Computed values

Calculations on a sheet of HfMoS4 (+2.25% biaxial strain in its plane) with rev-vdW-DF2 yield an E_vac − E_F of 6.40 eV.